* Sn3Te2I2 (No. 12): PET-OMAD-S (machine-learned potential) formation energy per atom -0.4 eV/atom
* SrZrO3 (No. 148): HSE06+BSE exciton binding energy (lowest direct state) 0.913 eV, excitation energy of the lowest-lying bright excitonic state 5.473 eV, index of refraction at 589 nm (excitons included) 2.039
* Sc2GeSe (R-3m), +1.12% shear strain between [0001] and [1-100]: HISS lowest optical phonon frequency at Γ (imaginary shown as negative) 136.5 1/cm
* CuAg2In (No. 139): DFT (LDA) electronic density of states near the Fermi level (within about 0.2 eV) 0.286 states/eV per atom, ⟨vF⟩ 12.20 10⁵ m/s
* WIrTiAl (No. 216), constrained to the NbIrTiAl lattice: HISS lowest optical phonon frequency at Γ (imaginary shown as negative) 67.87 1/cm
* CaMg3Bi2N6 (No. 1): DFT (LDA) (remark: doubtful: it includes the strain energy of another functional's geometry) formation energy per atom -0.5 eV/atom
* AgZnSbO4 (I-4): RPA@r2SCAN formation energy per atom -1.1 eV/atom
* Sc2Co2MnCuGe4 (No. 21): MACE-MPA-0 (machine-learned potential) Voigt–Reuss–Hill shear modulus 48.83 GPa, Hill-averaged Young's modulus 128.1 GPa, Poisson's ratio νH in the Hill approximation 0.312, polycrystalline longitudinal sound velocity 5.173 km/s, vt (polycrystal) 2.705 km/s, θD from elastic constants 362.6 K
* NbPdGe (P-6m2): SCAN volume 16 Å³ per atom
* Rb2LaScS4 (No. 10): RPA@r2SCAN formation energy per atom -2.1 eV/atom
* Pt2AgIn (No. 123): RPA@r2SCAN formation energy per atom -0.4 eV/atom
* K4CdP2 (No. 166): hybrid DFT (HSE06) calculated smallest direct gap 1.689 eV
* Ga6As5Sb (No. 115): DFT (LDA) volume 23 Å³ per atom
* KAgH2 (No. 12): vdW-DF-cx formation energy per atom -0.1 eV/atom
* SrPbBr4 (No. 123): PET-OMAD-S (machine-learned potential) bulk modulus B 33 GPa
* MgPdZn2 (No. 123): SevenNet-0 (machine-learned potential) volume 15 Å³ per atom
* SrCa2O3 (No. 164), pressurized to 2 GPa: SOGGA11 volume 15 Å³ per atom
* HfZrGe2O8 (No. 65): DFT (r2SCAN) volume 11 Å³ per atom
* RbLaSSe (No. 160): DFT (r2SCAN) volume 33 Å³ per atom
* Ba2AuSb (No. 123): DFT (PBEsol) intrinsic resistivity at 300 K 70 μΩ-cm
* SnGePAs (No. 160): N12 volume 24 Å³ per atom
* Ba2PdAuP2 (No. 187): MACE-MPA-0 (machine-learned potential) (remark: without LO-TO splitting) highest optical phonon frequency at Γ 214 1/cm
* Y2SSe2 (Immm): hybrid DFT (HSE06) calculated energy gap 1.9 eV
* Nb2Pd (No. 140), (001) biaxial strain, ε = -1.6%: DFT (PBEsol) (remark: without LO-TO splitting) highest optical phonon frequency at Γ 296 1/cm